With HSE06, we obtain for the (110) facet of GaCu$_{4}$Y$_{5}$ in P4/mmm, #123 (4.9 Å film) a work function of 3.24 eV.
Calculations on the (001) facet of Ga$_{2}$La$_{5}$ in C2/c, #15 (8.7 Å film) with mBEEF (remark: doubtful: the cells may differ in a second way, such as a distortion that only some of them made, so their differences needn't come from the stated change) yield a work function of 2.73 eV.
Calculations on a (010)-cut slab of In$_{3}$Rh$_{2}$Ir (about 13 Å thick ({110} on the underlying cubic axes), with Zn for the outermost In) with HISS+SOC yield a work function of 4.73 eV.
Calculations on the (001) facet of Zn$_{6}$Cu$_{5}$ in Immm, #71 (11.3 Å film) with SG4 yield a work function of 4.49 eV.
Calculations on the (11-20) facet of RhBa$_{2}$ in P-3m1, #164 (8.8 Å film) with HSE06 yield a work function of 2.32 eV.
Calculations on the (10-10) facet of AuIr$_{2}$Y$_{3}$Mg$_{3}$ in P-62m, #189 (12.7 Å film) with PBEsol yield a work function of 3.04 eV.
With HSE06, we obtain for the (100) facet of Pt$_{2}$LaMg$_{2}$ in I4/mmm, #139 (6.1 Å film) (remark: doubtful) a work function of 3.52 eV.
With PBEsol+SOC, we obtain for the (110) facet of Al$_{2}$NiTi in P4/mmm, #123 (4.0 Å film) a work function of 4.36 eV.
Calculations on the (110) surface of Sc5Ir4In in P4/mmm (8.8 Å film) with PBEsol yield a work function of 3.99 eV.
Calculations on the (0001) facet of Ru$_{3}$Cr in P6$_{3}$/mmc, #194 (6.3 Å film) with LDA+SOC (remark: doubtful) yield a work function of 5.16 eV.
With r²SCAN+D3(BJ)-ATM, we obtain for the (10-11) facet of In$_{3}$Au$_{3}$Sb in R-3, #148 (13.2 Å film) a work function of 4.29 eV.
With HISS, we obtain for the (110) surface of CaNiIn4 in Cmcm (4.2 Å film) a work function of 3.97 eV.
With LDA, we obtain for the (010) surface of PtPd5GeSi2 in Amm2 (22.3 Å film) a work function of 4.85 eV.
With HSE06, we obtain for the (110) surface of WCr in Pm-3m (10.6 Å film) a work function of 4.98 eV.
With HSEsol, we obtain for the (001) facet of GaInCa$_{3}$ in Cmcm, #63 (5.3 Å film) a work function of 3.09 eV.
With BLYP, we obtain for the (0001) facet of Ir$_{3}$La$_{8}$ in R-3, #148 (8.1 Å film) (remark: doubtful) a work function of 1.07 eV.
With HSE06, we obtain for I substituting for Se (site 3 of 4) in a sheet of PtSSe (1 in 12) (remark: doubtful) a work function of 4.60 eV.
With r2SCAN, we obtain for the (110) facet of CuPdIrTi in F-43m, #216 (10.7 Å film) a work function of 4.64 eV.
Calculations on the (10-10) facet of AlBa$_{2}$ in P-62m, #189 (7.6 Å film) with PBEsol yield a work function of 2.15 eV.
Calculations on the (101) facet of Al$_{5}$Pd$_{4}$Co in P4/mmm, #123 (5.8 Å film) with HSE12s (remark: doubtful) yield a work function of 4.30 eV.
Calculations on a Cl-on-S substitution (site 3 of 5) in a sheet of ordered Hf$_{0.6}$Ti$_{0.4}$S$_{2}$ (1 in 20) with r2SCAN yield a work function of 5.49 eV.
With mTASK, we obtain for the (110) surface of Sr2PdAg in Fm-3m (5.3 Å film) (remark: doubtful) a work function of 1.34 eV.
With HSE06, we obtain for the (100) facet of AlNiTi$_{2}$ in I4/mmm, #139 (4.1 Å film) a work function of 4.11 eV.
Calculations on the (001) surface of ZrAg4 in Immm (21.8 Å film) with vdW-DF-cx yield a work function of 3.42 eV.